{"formula": "Rb3TeO3F3", "sg": "R3", "xc": "HSE06", "calculated band gap [eV]": 4.67}
{"formula": "monoclinic Na2Y2ZrSe6", "sg": "C2/m, monoclinic", "xc": "HSE06", "calculated band gap [eV]": 2.10}
{"formula": "monoclinic RbNaHgCl4", "sg": "P2_1/m, monoclinic", "xc": "r2SCAN+rVV10", "calculated band gap [eV]": 3.18}
{"formula": "cubic Mg3Rh3Si8", "sg": "F-43m, cubic", "xc": "HSE06", "calculated band gap [eV]": 0.00}
{"formula": "trigonal InGaSnF6", "sg": "P3m1, trigonal", "xc": "HSE06", "calculated band gap [eV]": 3.88}
{"formula": "CsTlGeF6", "sg": "P312", "xc": "HSE06", "calculated band gap [eV]": 5.83}
{"formula": "rhombohedral ordered In0.5Ga0.5F3", "sg": "R-3, rhombohedral", "xc": "HSE06", "calculated band gap [eV]": 6.98}
{"formula": "tetragonal MgPd7Se2", "sg": "I4/mmm, tetragonal", "xc": "r²SCAN", "calculated band gap [eV]": 0.00}
{"formula": "orthorhombic NH4PbI3", "sg": "Pnma, orthorhombic", "xc": "r2SCAN+rVV10", "calculated band gap [eV]": 2.76}
{"formula": "tetragonal FeIr4Zn2Ge", "sg": "P4/mmm, tetragonal", "xc": "HSE06", "calculated band gap [eV]": 0.00}
{"formula": "orthorhombic RaNiCm2O5", "sg": "Immm, orthorhombic", "xc": "HSE06", "calculated band gap [eV]": 3.73}
{"formula": "tetragonal Rb3ZnCl5", "sg": "I4/mcm, tetragonal", "xc": "HSE06", "calculated band gap [eV]": 5.76}
{"formula": "ScInO3", "sg": "R-3", "xc": "GW (G₀W₀@r2SCAN)", "calculated band gap [eV]": 5.27}
{"formula": "monoclinic Pb2Cl3F", "sg": "C2/m, monoclinic", "xc": "HSE06", "calculated band gap [eV]": 4.09}
{"formula": "tetragonal AcTeCl", "sg": "P4/nmm, tetragonal", "xc": "r2SCAN+rVV10", "calculated band gap [eV]": 1.27}
{"formula": "trigonal YGaIrO6", "sg": "P-31c, trigonal", "xc": "HSE06", "calculated band gap [eV]": 1.72}
{"formula": "monoclinic Ba3Sn2As4", "sg": "C2/c, monoclinic", "xc": "HSE06", "calculated band gap [eV]": 1.05}
{"formula": "rhombohedral Li3Mn3RhS8", "sg": "R-3m, rhombohedral", "xc": "r²SCAN", "calculated band gap [eV]": 0.00}
{"formula": "Ce2(C3H2O6)3·6H2O", "sg": "R32", "xc": "r2SCAN+rVV10", "calculated band gap [eV]": 1.11}
{"formula": "rhombohedral HoAl3", "sg": "R-3m, rhombohedral", "xc": "r²SCAN", "remark": "4f levels left out", "calculated band gap [eV]": 0.00}
{"formula": "CuMoC2O4NH5", "sg": "P-1", "xc": "HSE06", "calculated band gap [eV]": 3.64}
{"formula": "Gd4CoCl5", "sg": "C2/m", "xc": "HSE06", "calculated band gap [eV]": 0.57}
{"formula": "monoclinic KAsBr3", "sg": "C2/m, monoclinic", "xc": "HSE06", "calculated band gap [eV]": 3.30}
{"formula": "tetragonal VCoPt2", "sg": "P4/mmm, tetragonal", "xc": "r²SCAN", "calculated band gap [eV]": 0.00}